DFT results

| compound | space group | theory | remark | formation energy [eV per atom] |
|---|---|---|---|---|
| ordered SrMgAg$_{2}$Al$_{0.5}$In$_{1.5}$ | Cm, monoclinic | AM05 | doubtful: it includes the strain energy of another functional's geometry | -0.3 |
| ordered Ge$_{0.3}$Si$_{0.7}$ | R3m, rhombohedral | r2SCAN meta-GGA | - | 0.0 |
| MgZnY | P$\bar{6}$2m, hexagonal | WC | - | -0.1 |
| RuPdZnGa | Pmmm | DFT-LDA | doubtful: it includes the strain energy of another functional's geometry | -0.4 |
| CrNi2Ag | P4/mmm | r2SCAN meta-GGA | - | 0.3 |
| KBi$_{2}$NbO$_{6}$ | C2/m, monoclinic | r2SCAN meta-GGA | - | -2.0 |
| ordered Hf$_{0.5}$Ti$_{0.5}$NBr | P2/m, monoclinic | HSE06+D3(BJ) | - | -1.8 |
| ordered Cd$_{0.2}$Hg$_{0.6}$Zn$_{0.2}$Te | R3m, rhombohedral | DFT (PBEsol) | - | -0.2 |
| Sc4O4I3Br | Cm | BEEF-vdW | - | -2.7 |
| SrLaAg2Si2 | P-3m1 | SevenNet-l3i5 (machine-learned potential) | - | -0.4 |
| KZnSb | P6$_{3}$/mmc, hexagonal | SevenNet-0+D3(BJ) (machine-learned potential) | - | -0.4 |
| Ti$_{3}$In | P4/mmm, tetragonal | DFT-LDA | - | -0.1 |
| Cd$_{2}$YAsO$_{6}$ | R3, rhombohedral | DFT-LDA | - | -2.1 |
| GaAl4Sb5 | Cm | OFR2 | - | -0.2 |
| Ba$_{2}$IrCu | Amm2, orthorhombic | MACE-MPA-0 (machine-learned potential) | - | -0.1 |
| SnBi$_{4}$Se$_{7}$ | P$\bar{3}$m1, trigonal | DFT-LDA | doubtful: it includes the strain energy of another functional's geometry | -0.4 |
| Mg$_{3}$Hg$_{3}$S$_{4}$Se$_{2}$ | P4mm, tetragonal | BEEF-vdW | - | -0.6 |
| KNaO6At2 | R3 | DFT (PBEsol) | - | -1.0 |
| TiAg$_{2}$In | F$\bar{4}$3m, cubic | r2SCAN meta-GGA | - | 0.0 |
| ordered Mg$_{0.5}$Cd$_{0.5}$Se$_{0.5}$S$_{0.5}$ | P1, triclinic | HSE06 hybrid DFT | - | -1.1 |
| Sc2NbAlC | P4/mmm | MS1 | - | -0.5 |
| Ta5Ru | P4/mmm | r²SCAN+SOC | - | -0.2 |
| Sr3OS2 | P-3m1 | SevenNet-0 (machine-learned potential) | - | -2.3 |
| MoPt$_{2}$ | Fd$\bar{3}$m, cubic | HSE06 hybrid DFT | doubtful: it includes the strain energy of another functional's geometry | 0.2 |
| CaScPO | Pmma, orthorhombic | HSE06 hybrid DFT | - | -2.3 |
| TiRuNiZn | Pmmm | HSE06 hybrid DFT | doubtful: it includes the strain energy of another functional's geometry | -0.5 |
| Ba2MnTeO6 | Fm-3m | HSE06 hybrid DFT | not the ground state | -2.2 |
| Sc$_{5}$InN$_{6}$ | Pmmm, orthorhombic | SevenNet-0 (machine-learned potential) | - | -1.6 |
| PbHfO$_{3}$ | P2$_{1}$/m, monoclinic | TPSS | - | -2.6 |
| CdHg2Zn2O5 | R3m | HSE06 hybrid DFT | doubtful: it includes the strain energy of another functional's geometry | -0.8 |
| TiMo$_{2}$S$_{5}$Se | P3m1, trigonal | SevenNet-0 (machine-learned potential) | doubtful: it includes the strain energy of another functional's geometry | -1.0 |
| In3GaAsBi3 | R3m | r²SCAN+rVV10 | - | -0.1 |